{"compound": "monoclinic ZrO2", "space_group": "P21/c", "system": "interstitial Mo", "method": "DD-RSH-CAM", "shortest Mo–O bond length, q = +6 [Å]": 1.80, "shortest Mo–O bond length, q = +5 [Å]": 1.86, "shortest Mo–O bond length, q = +4 [Å]": 1.97, "shortest Mo–O bond length, q = +3 [Å]": 2.03, "shortest Mo–O bond length, q = +2 [Å]": 2.06, "shortest Mo–O bond length, q = +1 [Å]": 2.10}
{"compound": "SiMe3(OH) adsorbed on bare C54-TiSi2(001)", "system": "not dissociated, surface concentration 0.64E14 cm-2", "method": "r2SCAN+rVV10", "remark": "the thin slab distorts; the surface is metastable, as it has a lower form", "min. d(O–Ti), adsorbate O to surface Ti [Å]": 2.14, "maximum change in Si–O bond length upon adsorption [Å]": 0.045, "maximum change in O–H bond length upon adsorption [Å]": 0.014, "maximum change in Si–C bond length upon adsorption [Å]": -0.012}
{"compound": "am-InGaZnO4", "system": "O atom (bonded to 2 In and 1 Ga; to 3 In and 1 Ga without the defect; 2.24 Å from the defect) at an O vacancy (charge +2; the missing O was bonded to 3 In and 1 Ga; nearest metals In at 2.1 Å, Ga at 2.3 Å, In at 2.5 Å, In at 3.0 Å and Ga at 3.3 Å)", "method": "DFT-r2SCAN", "remark": "such values missed their lab check; a learned potential made the glass; includes a lasting rearrangement of the glass", "C_Q(¹⁷O) [MHz]": 6.17, "asymmetry parameter of the nuclear quadrupole interaction": 0.25}
{"compound": "reaction Ir(acac)(CO)2(g) + 2 AlI3(g) → IrAl(s) + Al(acac)I2(g) + 2 CO(g) + 2 I2(g)", "system": "acac: acetylacetonate", "method": "CCSD(T) with measured sublimation enthalpies and rev-vdW-DF2's formation energy of the solid", "heat of reaction at 298 K (ΔH) [eV]": 0.80}